Simulation summary

compound, space group, theory, remark, heat of formation [eV per atom]
MnNi5, Cmmm, LDA, doubtful: it includes the strain energy of another functional's geometry, 0.0